ωB97X-D3(BJ) gives the gas-phase oxidative addition Ir(hfac)(CO) + SiH2Cl2 → IrH(SiHCl2)(hfac)(CO) (hfac: hexafluoroacetylacetonate) a Hirshfeld charge of Ir in the first reactant of 0.16 e, a Si–H bond length (reacting bond, second reactant) of 1.47 Å, a MBO of the reacting Si–H bond in reactant 2 of 0.94 and a Hirshfeld charge at the Si center of the second reactant of 0.35 e. GGA-PBEsol predicts that the band of the bend of OH bonded to In and Zn (the higher in wavenumber of 2 such; one mode per cell) at the reacting site before the step O-H* + O-SiH2(NHtBu)* → (O)2SiH2* + tBuNH2 (earlier: SiH2(NHtBu)2 binds at O-H and loses NHtBu as tBuNH2) on amorphous InGaZnO4 with 6.9 OH per nm² (1.2 nm² cell) (remark: not checked against measurements; one small patch, and a learned potential made the glass) has an infrared intensity I_⊥ (per cell, field perpendicular to the surface plane) of 0.0 km/mol. r²SCAN+rVV10 predicts that atomic nitrogen on hydrogen-terminated germanium (111) with one hydrogen per top-layer germanium atom (0.80 adsorbates per nm²) (remark: not checked against measurements; at best metastable, as a reacted form is lower in r2SCAN+rVV10; a bond of the surface opens) has an adsorption energy (negative if bound) of -2.56 eV and an adsorption energy relative to ½ N2 of 2.24 eV. rev-vdW-DF2 predicts that the band of the O-H stretch of OH bonded to three La (7 modes per cell) on hydroxylated hexagonal La2O3(0001), with 10.0 OH per nm² (1.2 nm² cell) (remark: not checked against measurements; one of several forms of this termination) has an infrared intensity I_⊥ (per cell, field perpendicular to the surface plane) of 40 km/mol. TASK on r²SCAN geometries gives As-substituted CdTe (F-43m, 3.12% As occupancy on the Te site, 4.5×10²⁰ cm⁻³) (regular array of uncharged dopant atoms, r2SCAN+rVV10-optimized cell of the undoped host, spin-orbit effects omitted) (remark: not checked against measurements) an energy of the VBM above the Fermi level for the undoped host at the same hole concentration, assuming rigid bands of 0.127 eV and a N(E_F) of the undoped host with rigid bands at the same hole concentration of 5.4e+21 per eV per cm³. HSE06 on r²SCAN geometries predicts that S on Te's site at the Te core of the 30° Shockley partial in cubic ZnTe [F-43m] (Burgers vector 1/6⟨112⟩ on the (111) glide plane, line ∥ ⟨110⟩, lowest core energy found, defect spacing 17.3 Å along the line) (remark: the same calculation in r2SCAN missed its lab check in Si) has an E_b to the dislocation (E_b > 0 attractive), E_F − E_VBM = 0.5 eV of 0.89 eV and an E_b to the dislocation (E_b > 0 attractive), E_F − E_VBM = 2.08 eV of 0.28 eV. LAK on r²SCAN geometries predicts that an O atom (bonded to 1 In and 2 Ga; 3.12 Å from the defect) at interstitial H (charge -1; as H on metal; nearest metals Ga at 1.6 Å, In at 2.1 Å, Ga at 2.8 Å, Ga at 2.8 Å and Ga at 2.8 Å) in amorphous In-Ga mixed oxide with a molar In-to-Ga ratio of 1:2 (remark: such values missed their lab check; a learned potential made the glass; usually not the lowest form at this charge; the sign means little, as η is near 1) has a ¹⁷O quadrupole coupling constant (C_Q) of -3.65 MHz. ωB97M-V on a saddle from the learned potential OrbMol-v2 predicts that the gas-phase abstraction Si(OCH3)4 + F → Si(OCH2)(OCH3)3 + HF (remark: not checked against measurements; DFT didn't confirm this saddle) has a saddle-point electronic energy relative to the reactant asymptote on the doublet potential energy surface of -5.4 kJ mol⁻¹. DD-PBE0 gives interstitial O in amorphous In-Ga-Zn oxide (In:Ga:Zn = 1:2:1) (mean over sites) (remark: a learned potential made the glass; not checked against measurements; it may sooner change its charge at some sites; a lower hop is often missed) a lowest single-hop barrier (charge -2, the spare oxide ion moves on) of 0.93 eV. RPBE//r²SCAN+rVV10 gives the removal of one surface atom as Pd(g) on initially bare Pd(100), after adsorbing 9.9 Cl per nm² (1.21 nm² cell) (remark: not checked against measurements; an upper bound; its electronic state is in doubt; r2SCAN+rVV10's magnetism here may be an artefact) a removal energy of the most easily removed site found, with surface species providing any ligands of 3.03 eV. HSE06 predicts that Se incorporated on the O sublattice in m-ZrO2 (charge +3, spin 1/2, on the O site with 3 Zr at a mean 2.09 Å, about C1 symmetry, nucleus: O with 4 Zr at 2.11 to 2.33 Å, 3.07 Å from the atom with the most spin) (remark: this charge is never the stable one) has an oxygen-17 hyperfine interaction tensor eigenvalue closest to zero of -2.15 MHz, a ¹⁷O principal hyperfine coupling constant (middle by magnitude) of -2.18 MHz, a largest-magnitude principal value of the ¹⁷O hyperfine tensor of -8.89 MHz and an A_iso^core(¹⁷O) of 1.66 MHz. DD-r²SCAN gives a pair made of Ti incorporated on the Hf sublattice and N in an interstitial position in m-HfO2 (spin state with total moment 0 μB for defect charge +3 and 1 μB for defect charge +2, metastable form of the defect at charge +3) a (3+/2+) triple donor level above the valence band of 1.55 eV and a (3+/2+) triple donor level below the conduction band of 5.03 eV. LAK + defect scattering theory gives an added C atom in cubic PtAl2 [Fm-3m] (occupying a Pt site after displacing its Pt atom) (remark: not checked against measurements; less reliable, as a host atom has left its site; another form has nearly the same energy) a dρ_0/dc (c → 0) of 17.7 μΩ cm per at.%. optB86b-vdW on r²SCAN geometries gives Pt incorporated on the Mo sublattice in tetragonal Mo2N [I41/amd] (remark: not checked against measurements; the host's order may not be its lowest; the perfect host can distort, which makes this less sure; may not be converged with the cell's size) a dissolution energy of Pt with elemental bulk Pt and Mo as reference states of 1.15 eV. r²SCAN gives an O atom (bonded to 1 In and 2 Ga; 3.13 Å from the defect) at interstitial H (charge +1; as a hydroxyl; nearest metals Ga at 2.4 Å, Ga at 2.5 Å, Ga at 2.6 Å, Ga at 2.8 Å and Ga at 3.1 Å) in amorphous In-Ga mixed oxide with a molar In-to-Ga ratio of 1:5 (remark: not checked against measurements; a learned potential made the glass; includes a lasting rearrangement of the glass; without the cell's charged background, about 0.2 eV higher per unit of positive charge; with the core hole its sign may differ) an O 1s BE shift (initial state only) vs. mean O BE of the defect-free film of 0.47 eV and an initial-state O 1s core-level binding energy shift relative to the same atom in the defect-free structure of -0.03 eV. r²SCAN ΔSCF gives the metal atom (of those within 4 Å) whose 1s level changes most at interstitial H (charge +1) in amorphous mixed oxide of indium, gallium and zinc in the atomic proportions 3:2:1 (remark: not checked against measurements; a learned potential made the glass; without the cell's charged background, about 0.2 eV higher per unit of positive charge; some sites include a lasting rearrangement of the glass) a minimum In 3d core-level binding-energy shift over 12 In sites (relative to the In mean in the defect-free film) of -0.26 eV, an In 3d core-level binding energy shift relative to the In average in the defect-free film (maximum over 12 sites where the atom is In) of 0.67 eV, an average Zn 2p chemical shift at 4 zinc sites from the mean zinc binding energy in the defect-free film of 0.37 eV, a minimum Zn 2p core-level binding-energy shift over 4 Zn sites (relative to the Zn mean in the defect-free film) of 0.16 eV and a Zn 2p core-level binding energy shift relative to the Zn average in the defect-free film (maximum over 4 sites where the atom is Zn) of 0.65 eV. r²SCAN predicts that an O atom (bonded to 4 Zn; 3.22 Å from the defect) at an O vacancy (charge 0; the missing O was bonded to 4 Zn; nearest metals Zn at 1.3 Å, Zn at 1.7 Å, Zn at 1.8 Å, Zn at 2.9 Å and Zn at 3.5 Å) in amorphous Ga-Zn mixed oxide with a molar Ga-to-Zn ratio of 1:5 (remark: such values missed their lab check; a learned potential made the glass) has a ¹⁷O quadrupole coupling constant (C_Q) of -1.80 MHz and a η_Q of 0.61. RPBE//r²SCAN+rVV10 gives the reaction Cu(acac)2 → Cu(acac)* + acac* (dissociative adsorption) on clean cobalt (0001) surface (0.84 nm² surface cell) (remark: not checked against measurements) a reaction energy from separated reactants to product of 0.22 eV and a reaction energy at the most stable site found, from separated reactants to product of 0.08 eV. HSE06 on r²SCAN geometries gives a Ga atom (bonded to 5 O at 1.90 to 1.98 Å) in amorphous In-Ga-Zn oxide (In:Ga:Zn = 1:4:1) (defect-free, quenched sample 3) (remark: such values missed their lab check; a learned potential made the glass) a ⁷¹Ga quadrupolar coupling constant C_Q of 16.3 MHz. r²SCAN+rVV10 predicts that 4-layer GaS with AbbA CaaC AccA CbbC stacking (anion positions in capital letters, lowest atomic plane first) has a lattice constant a (taken from the isolated layer and kept fixed) of 3.576 Å. r²SCAN on HSE06 geometries predicts that a pair made of F incorporated on the O sublattice and Sc incorporated on the Hf sublattice in HfZrO4 [Pc] (polar orthorhombic phase, Hf and Zr in alternate (001) planes, charge -1, spin 1/2, on the O site with 2 Hf and 1 Zr at a mean 2.11 Å, about C1 symmetry, nucleus: Zr with 6 O at 2.08 to 2.27 Å and 1 F at 2.34 Å, with the most spin) (remark: not checked against measurements; the sign means little, as η is near 1) has a ⁹¹Zr quadrupole coupling constant C_Q of -39.8 MHz. harmonic transition-state theory on r²SCAN+rVV10//rev-vdW-DF2 gives Hf(CH3O)* → Hf* + CH3O* on the Si-terminated HfSi(210) surface (b < c < a setting) (remark: the same calculation in rev-vdW-DF2 missed its lab check on barriers; the saddle has no imaginary mode on a rigid slab) a decadic logarithm of the forward rate coefficient in s⁻¹ at 200 °C of -3.8, a decadic logarithm of the forward rate coefficient in s⁻¹ at 300 °C of -0.8, a decadic logarithm of the forward rate coefficient in s⁻¹ at 400 °C of 1.2 and a lg(k_rev/s⁻¹) at 300 °C, site-normalised, unit coverages of 8.5. G0W0@ωB97X-D3(BJ)//ωB97X-D3(BJ) predicts that gaseous MoO2(acac)2 (name: bis(acetylacetonato)dioxomolybdenum) (remark: not checked against measurements) has an ionization energy of occupied level 25, counted from the highest, degenerate levels grouped of 19.7 eV, an ionization energy of occupied level 26, counted from the highest, degenerate levels grouped of 22.9 eV, an ionization energy of occupied level 27, counted from the highest, degenerate levels grouped of 24.2 eV, an ionization energy of occupied level 28, counted from the highest, degenerate levels grouped of 25.0 eV, an ionization energy of occupied level 29, counted from the highest, degenerate levels grouped of 27.2 eV and an ionization energy of occupied level 30, counted from the highest, degenerate levels grouped of 31.8 eV. HSE06 gives a Si dangling bond (backed by three C) with added OH near the interface of SiO2 on the polar faces of 4H-SiC (model 3) (0.7 Å into the 4H-SiC from interface 1, the Si face, (0001), of 4H-SiC against SiO2) (remark: one site in one model; its depth differs with its charge) a net spin magnetic moment in charge state 0 of 0.00 Bohr magnetons.